Crystal & Case & Method & Remark & Result \\
\hline
an α-In2Se3-type monolayer of AlGaTe3 (Te-Al-Te-Ga-Te from the bottom) & the polar form is the one with its fourfold metal below, in a form with sixfold metals and the middle anion off-centre, on its own relaxed lattice & r2SCAN+rVV10 & not checked against measurements; the gap closes away from the polar form, so it's sensitive to the k-mesh; the polar form is unstable & relative energy with respect to the polar structure -25.15 meV per 5-atom cell \\
α-In$_2$Se$_3$-type Ga$_2$S$_2$Se monolayer ordered S-Ga-Se-Ga-S upward & in a form that is polar, but stacked as AbBaC, on its own relaxed lattice & GGA-PBEsol & not checked against measurements & relative energy with respect to the polar structure 2.45 meV per 5-atom cell \\
α-In$_2$Se$_3$-type AlGaS$_2$Se monolayer, atomic planes S/Al/Se/Ga/S from bottom to top & AbBaC-stacked polar form on the polar form's lattice, the polar form being the one with its fourfold metal below & LDA & not checked against measurements & relative energy with respect to the polar structure -14.78 meV per 5-atom cell \\
Al$_2$Te$_3$ analogue of monolayer α-In$_2$Se$_3$ & AbCaB stacking with sixfold metals and central anion centred, polar-form lattice & r2SCAN+rVV10 & not checked against measurements & relative energy with respect to the polar structure 333.76 meV per 5-atom cell \\
α-In$_2$Se$_3$-type In$_2$SeTe$_2$ monolayer ordered Te-In-Se-In-Te upward & in a form that is polar, but stacked as AbBaC, on its own relaxed lattice & LDA & not checked against measurements; the gap closes away from the polar form, so it's sensitive to the k-mesh & relative energy with respect to the polar structure 18.90 meV per 5-atom cell \\
α-In$_2$Se$_3$-type Al$_2$S$_2$Se monolayer ordered S-Al-Se-Al-S upward & AbCaB stacking with sixfold metals and central anion centred, polar-form lattice & LDA & not checked against measurements & relative energy with respect to the polar structure -51.28 meV per 5-atom cell \\
α-In$_2$Se$_3$-type GaInSSe$_2$ monolayer, atomic planes Se/Ga/S/In/Se from bottom to top & reversed form, fourfold metal above, in the cell of the polar form with fourfold metal below & LDA & not checked against measurements & relative energy with respect to the polar structure 486.70 meV per 5-atom cell; change in electrostatic potential from the vacuum below to the vacuum above 1.198 V \\
an α-In2Se3-type monolayer of Ga2Se2Te (Se-Ga-Se-Ga-Te from the bottom) & the polar form is the one with its fourfold metal below, in the reversed form with its fourfold metal above, on the polar form's lattice & r²SCAN & not checked against measurements; the gap closes away from the polar form, so it's sensitive to the k-mesh & relative energy with respect to the polar structure 18.70 meV per 5-atom cell \\
an α-In2Se3-type monolayer of AlInS3 (S-Al-S-In-S from the bottom) & the polar form is the one with its fourfold metal below, in the reversed form with its fourfold metal above, on the polar form's lattice & r²SCAN & not checked against measurements & relative energy with respect to the polar structure 316.70 meV per 5-atom cell; change in electrostatic potential from the vacuum below to the vacuum above 1.777 V \\